First-principles data

otherwise chlorine-covered germanium (001)-(2×1) surface, reaction H* + H* → H2(g) (recombinative desorption) at the two atoms of one dimer (Ge-H and Ge-H), surface cell area 2.56 nm² / r²SCAN+rVV10 / zero-point correction to the activation barrier -0.13 eV / zero-point correction to the reaction energy (to the separated products) -0.14 eV
gas-phase electron-impact dissociative ionization RuF3(NH2) + e⁻ → NH2⁺ + RuF3 + 2e⁻ / CCSD(T)//ωB97X-D3(BJ) (remark: not checked against measurements; a ground state's spin is unsure) / thermochemical threshold energy at 0 K 13.62 eV
monoclinic HfO2, scandium atom occupying a hafnium lattice site, charge 0, spin 1/2, about C1 symmetry, nucleus: O with 3 Hf at 2.04 to 2.19 Å, 2.7 Å from the atom with the most spin / PBEsol on HSE06 geometries (remark: a lower, rearranged state exists; the sign means little, as η is near 1) / quadrupole coupling eQVzz/h of ¹⁷O -1.39 MHz
surface reaction N2H4(ads) → NH2NH(ads) + H(ads) on Cp-covered Ru(0001) (1.3 Cp nm⁻²), 1.59 nm² surface supercell / harmonic transition-state theory on RPBE//rev-vdW-DF2 / log10 of the forward rate constant in s⁻¹ (200 °C) 5.1 / log10 of the forward rate constant in s⁻¹ (300 °C) 6.5 / log10 of the forward rate constant in s⁻¹ (400 °C) 7.5 / log10 of the backward rate constant in s⁻¹ (300 °C, per site at unit coverages) 0.7
clean germanium (001) surface with a 2×1 reconstruction, reaction Sn (adatom) + Ge (top layer) → Sn (top layer) + Ge (adatom) (incorporation of an adatom), surface cell area 2.56 nm² / HSE06-D3(BJ)//r²SCAN+rVV10 (remark: not checked against measurements) / incorporation energy (negative if favourable) 0.12 eV
gaseous Ag(N2)⁺, singlet, cation of: (dinitrogen)silver / ωB97X-D3(BJ) / harmonic wavenumber (mode 1 of 4 in ascending order) 163 cm-1 / harmonic wavenumber (mode 2 of 4 in ascending order) 164 cm-1 / harmonic wavenumber (mode 3 of 4 in ascending order) 190 cm-1 / harmonic wavenumber (mode 4 of 4 in ascending order) 2512 cm-1
gas-phase dissociative ionization e⁻ + AlHEt → AlEt + H⁺ + 2 e⁻ / r²SCAN-D4//ωB97X-D3(BJ) (remark: not checked against measurements) / thermochemical threshold energy at 0 K 15.85 eV
diamond cubic Si (Fd-3m), substitutional cadmium impurity, charge +1, spin 3/2, about Td symmetry, nucleus: Si with 4 Si at 2.35 Å, 7.72 Å from the atom with the most spin, mean of 12 alike / DD-PBE0 on HSE06 geometries (remark: the isotropic part lacks core polarization) / isotropic ²⁹Si hyperfine coupling a -1.47 MHz / axial ²⁹Si hyperfine coupling b (A∥ = a + 2b) -0.80 MHz
bare (110) face of molybdenum, Mo(CO)6 adsorbed on a full inhibitor layer of trimethoxy(phenyl)silane (bound by SiPh(OMe)3 → SiC9H13O3* + ½ H2; 1.3 per nm²), supercell area 1.54 nm², p_gas = 10 Pa / transition-state theory on r²SCAN+rVV10 (remark: not checked against measurements; with estimated vibrations) / log10 of the equilibrium fractional coverage by the intact molecule, ignoring reactions (250 °C) -8.3
zinc-blende Ge0.5Si0.5, boron atom occupying a silicon lattice site, ordered structure, -1 charge state, electron-phonon scattering neglected / HSE06 (partly with r²SCAN force constants) + T-matrix and Boltzmann transport (remark: the same calculation in r2SCAN missed its lab check on dopants that give free carriers; the real, disordered material conducts heat much less well) / threshold defect concentration (lowering the lattice thermal conductivity at 300 K by 10%) 3.4e+19 cm⁻³ / threshold defect concentration (lowering the lattice thermal conductivity at 300 K by 50%) 6.9e+20 cm⁻³
polar orthorhombic (Pca21) ZrO2 with La on 6.25% of the cation sites and Ta on 6.25% of the cation sites, (001) film at -2% biaxial strain, one quasi-random Zr28La2Ta2O64 cell, single domain, axis 1 the long one and 3 along the polarization as counted from fluorite / r²SCAN+rVV10 (remark: not checked against measurements) / elastic constant C44 85 GPa / elastic constant C55 92 GPa / elastic constant C66 135 GPa
amorphous InZnO_x (In/Zn = 1/1), O atom (of a hydroxyl; neighbours Zn at 2.02 Å (which has 4 O), In at 2.19 Å (6 O); H at 0.993 Å; 0.99 Å from the defect) at interstitial H (charge -1; as a hydroxyl; nearest metals Zn at 2.5 Å, Zn at 2.5 Å, Zn at 2.6 Å, In at 2.6 Å and In at 2.6 Å) / LAK on r²SCAN geometries (remark: such values missed their lab check; a learned potential made the glass; metals trap two of the electrons, and in HSE06 such forms are almost never as stable as charge +1) / quadrupole coupling C_Q of ¹⁷O -5.89 MHz / field-gradient asymmetry η 0.47